Computed values

Be(Zr) in baddeleyite (ZrO2) (charge -1, spin 1/2, about C1 symmetry, nucleus: Zr with 7 O at 2.03 to 2.29 Å, 4.25 Å from the atom with the most spin) was studied in PBEsol on HSE06 geometries (remark: this charge is never the stable one; the isotropic part lacks core polarization), where its axial hyperfine parameter b of ⁹¹Zr (defined by A∥ = a + 2b) equals -6.63 MHz.